Formula & Method & Remark & Result \\
\hline
R-3c LaCuO3(10-14) on Pm-3m SrTiO3(110) & r²SCAN+rVV10 & this method failed a lab check: work of separation & interfacial work of separation 2.84 J/m² \\
Bi$_4$Si$_3$O$_{12}$(110)/BeS(110) & r²SCAN+rVV10 & - & interfacial work of separation 0.820 J/m²; shortest nearest-neighbour distance across the interface 1.51 Å; interfacial dipole -0.845 eV \\
LiH(100)/Cs$_2$O(10$\bar{1}$4), fit 2 & r²SCAN+rVV10 & - & interfacial work of separation 0.489 J/m²; shortest nearest-neighbour distance across the interface 1.88 Å; interfacial dipole 2.06 eV \\
PtO$_2$(100)/Ba$_3$V$_2$O$_8$(01$\bar{1}$2) & r²SCAN+rVV10 & - & interfacial work of separation 1.56 J/m²; shortest nearest-neighbour distance across the interface 2.00 Å; interfacial dipole 2.45 eV \\